DFT results

Formula & Space group & System & Theory & Remark & Result \\
\hline
Mo$_{2}$O$_{7}$Y$_{2}$ pyrochlore & - & Sr$_\text{Y}$, site fraction 1/8 & DFT-PBEsol & - & electronic density of states near the Fermi level (within about 0.4 eV) 0.321 states/eV per atom; spin polarization ratio near the Fermi energy 77.79 %; M$_{tot}$ per cell 15 μB; largest on-site spin moment 1.212 μB \\
orthorhombic B$_{2}$Ru & - & Sb$_\text{Ru}$, doped with 25% antimony & rSCAN & - & electronic density of states near the Fermi level (within about 0.4 eV) 0.314 states/eV per atom \\
NbWMo6 & P4/mmm & neutral W-on-Mo antisite (site 1 of 3), 32-atom cell & DFT-PBEsol & - & electronic density of states near the Fermi level (within about 0.4 eV) 0.513 states/eV per atom \\
yttrium rhodium phosphide Y$_{2}$Rh$_{5}$P$_{2}$ & P4/mmm & Se$_\text{P}$, site fraction 1/8 & DFT-PBEsol & - & electronic density of states near the Fermi level (within about 0.4 eV) 0.465 states/eV per atom \\
La3Rh9B2Ge & P-3m1 & C substituting for B, 25% C & SOGGA & - & electronic density of states near the Fermi level (within about 0.4 eV) 0.497 states/eV per atom \\
Ca3Pt2Ga9 & C2/m & Ta substituting for Ca (16-fold site), 1 in 6 & N12 & - & electronic density of states near the Fermi level (within about 0.4 eV) 0.318 states/eV per atom \\
nickel zinc carbide Ni$_{6}$Zn$_{2}$C & P4/mmm & P$_\text{C}$, site fraction 1/4 & DFT-PBEsol & - & electronic density of states near the Fermi level (within about 0.4 eV) 0.680 states/eV per atom \\
Mg2Zr2Zn & I4/mmm & - & DFT (LDA) & - & electronic density of states near the Fermi level (within about 0.4 eV) 0.774 states/eV per atom \\
Y$_{3}$ScIn$_{4}$ intermetallic & P4/mmm & - & r²SCAN+SOC & - & electronic density of states near the Fermi level (within about 0.4 eV) 0.601 states/eV per atom \\
Au$_{3}$Ag$_{4}$Sn$_{2}$ intermetallic & C2/m & - & DFT (r2SCAN) & - & electronic density of states near the Fermi level (within about 0.4 eV) 0.298 states/eV per atom \\
Ge$_{2}$IrPd$_{3}$Si$_{2}$ & Pm & Sn$_\text{Ge}$ (site 1 of 2), site fraction 1/8 & DFT-PBEsol & - & electronic density of states near the Fermi level (within about 0.4 eV) 0.256 states/eV per atom \\
Sr$_{2}$IrCu$_{3}$Ga$_{4}$ intermetallic & P$\bar{4}$m2 & Ga$_\text{i}^{0}$, cell size N$_{atoms}$ = 30 & hybrid DFT (HSE06) & - & electronic density of states near the Fermi level (within about 0.4 eV) 0.338 states/eV per atom \\
Ta$_{5}$Nb$_{6}$Pd intermetallic & Immm & V$_\text{Nb}^{0}$ (next to 1 Pd and 7 Ta), cell size N$_{atoms}$ = 24 & DFT (r2SCAN) & - & electronic density of states near the Fermi level (within about 0.4 eV) 1.060 states/eV per atom \\
Ca$_{2}$Pt$_{3}$CuGa$_{4}$ intermetallic & P$\bar{4}$m2 & - & r²SCAN+D3(BJ)-ATM & - & electronic density of states near the Fermi level (within about 0.4 eV) 0.446 states/eV per atom \\
RhZn15 & P312 & neutral B interstitial, 48-atom cell & DFT (r2SCAN) & - & electronic density of states near the Fermi level (within about 0.4 eV) 0.207 states/eV per atom \\
lanthanum scandium platinum silicide La$_{2}$ScPt$_{3}$Si$_{4}$ & P$\bar{4}$m2 & Pt$_\text{Si}^{0}$ (site 2 of 3), cell size N$_{atoms}$ = 30 & DFT-PBEsol & - & electronic density of states near the Fermi level (within about 0.4 eV) 0.509 states/eV per atom \\
barium magnesium copper silicide BaMgCu$_{2}$Si$_{2}$ & P$\bar{3}$m1 & - & DFT (LDA) & - & electronic density of states near the Fermi level (within about 0.4 eV) 0.459 states/eV per atom \\
Cu3Au-type Pt$_{3}$Ti & - & Y$_\text{Pt}$, site fraction 1/24 & DFT (r2SCAN) & - & electronic density of states near the Fermi level (within about 0.4 eV) 0.656 states/eV per atom \\
strontium silicide Sr$_{3}$Si$_{5}$ & P31m & - & MS-B86bl & - & electronic density of states near the Fermi level (within about 0.4 eV) 0.294 states/eV per atom \\
V2Ni8AlGa & P-1 & - & hybrid DFT (HSE06) & - & electronic density of states near the Fermi level (within about 0.4 eV) 0.497 states/eV per atom; excess enthalpy over a mechanical mixture of C2/m VNi$_{4}$Al and C2/m VNi$_{4}$Ga -1.921 meV/atom \\
Mg$_{3}$HfIn$_{4}$ intermetallic & C2/m & - & hybrid DFT (HSE06) & - & electronic density of states near the Fermi level (within about 0.4 eV) 0.403 states/eV per atom \\
manganese iron silicide MnFeSi$_{2}$ & P4/mmm & Ru$_\text{Fe}$, site fraction 1/8 & DFT-PBEsol & - & electronic density of states near the Fermi level (within about 0.4 eV) 0.716 states/eV per atom \\
ZrNi$_{8}$Zn$_{3}$ intermetallic & P3m1 & - & N12 & - & electronic density of states near the Fermi level (within about 0.4 eV) 0.968 states/eV per atom \\
L12 CoPt$_{3}$ & - & Ta$_\text{Co}$, site fraction 1/8 & DFT (r2SCAN) & doubtful & electronic density of states near the Fermi level (within about 0.4 eV) 0.771 states/eV per atom; M$_{tot}$ per cell 21.2 μB \\
In8Al8S15I & Cm & - & DFT-PBEsol & - & electronic density of states near the Fermi level (within about 0.4 eV) 0.056 states/eV per atom \\
Cu2GeTe3 & Cm & Ir substituting for Ge, 1 in 5 & HSE12s & - & electronic density of states near the Fermi level (within about 0.4 eV) 0.163 states/eV per atom \\
iridium platinum silicide IrPtSi & F$\bar{4}$3m & Ge$_\text{Si}$, site fraction 1/8 & r²SCAN+SOC & - & electronic density of states near the Fermi level (within about 0.4 eV) 0.331 states/eV per atom \\
sodium gold germanide NaAuGe & Imm2 & - & HSE12 & - & electronic density of states near the Fermi level (within about 0.4 eV) 0.221 states/eV per atom \\
Pd$_{3}$Au$_{8}$ intermetallic & C2/m & V$_\text{Pd}^{0}$ (next to 11 Au and 1 Pd), cell size N$_{atoms}$ = 33 & DFT (r2SCAN) & - & electronic density of states near the Fermi level (within about 0.4 eV) 0.300 states/eV per atom \\
Y$_{4}$RuIr intermetallic & C2/c & - & optB88-vdW & - & electronic density of states near the Fermi level (within about 0.4 eV) 0.838 states/eV per atom \\
Zr4C2SbS & P-6m2 & - & DFT (r2SCAN) & - & electronic density of states near the Fermi level (within about 0.4 eV) 0.368 states/eV per atom \\
RhSn intermetallic & P$\bar{3}$m1 & Cu$_\text{Rh}$, site fraction 1/18 & MS-B86bl & - & electronic density of states near the Fermi level (within about 0.4 eV) 0.409 states/eV per atom \\